[DFT (r2SCAN)] SrAuP in P213: hole effective mass (harmonic mean over directions) = 0.647 m0
[DFT (r2SCAN)] Rb3As2(110) slab in C2/c, t_film = 12.6 Å: density of states within about 0.2 eV of the Fermi energy = 0.971 states/eV per atom
[DFT-LDA] GeSi13 in C2, neutral H interstitial, 56-atom cell, Ge-rich (remark: doubtful: it includes the strain energy of another functional's geometry): ΔEf = 1.13 eV
[PET-OMAD-S (machine-learned potential)] ZrHf5C2P2 in Amm2: compression modulus = 168 GPa
[GAM] TlCO2H(001) slab in Pnna, t_film = 8.7 Å (remark: doubtful: it includes the strain energy of another functional's geometry): γ_surf = 0.22 J/m2
[DFT-LDA] Ga2AlN2P in P3m1, Sn substituting for Ga (next to 4 N), 1 in 8: density of states within about 0.4 eV of the Fermi energy = 0.150 states/eV per atom
[DFT (PBEsol)] Nb2TaN3 in P-3m1, neutral V_Ta, simulation box of 48 atoms: density of states within about 0.4 eV of the Fermi energy = 0.240 states/eV per atom
[rSCAN] Al5In2GeSb6 in P1, widely separated impurity pair: computed highest occupied to lowest unoccupied eigenvalue gap = 0.000 eV